Simulation summary

According to a mean-field microkinetic model on r2SCAN+rVV10//rev-vdW-DF2 (worse than guessing on published processes), thermal ALD of Ir on Ir(111) from Ir(cod)Cp, then NH3 (doses: 10 Pa for 2 s then 100 Pa for 10 s, with 5 s purges, cod: 1,5-cyclooctadiene) (remark: this model missed its lab check; the model has no sink for the precursor's carbon, so any that stays limits growth; no growth of Ir, with solid C favoured; that may be false, as this functional puts deposition too far uphill) has a net Ir loading per cycle at T = 100 °C of 0.00 atoms/nm², a net Ir loading per cycle at T = 200 °C of 0.00 atoms/nm² and a net Ir loading per cycle at T = 400 °C of 0.00 atoms/nm².